{"formula": "gaseous SiOF2⁺", "case": "doublet, cation of: difluorooxosilicon", "xc": "ωB97X-D3(BJ)", "Si Hirshfeld charge [e]": 1.09, "O Hirshfeld charge [e]": 0.01, "q_Hirshfeld per F atom [e]": -0.05, "unpaired spin population on silicon from Hirshfeld analysis": 0.06, "unpaired spin population on oxygen from Hirshfeld analysis": 0.91, "per-atom F Hirshfeld spin population": 0.01}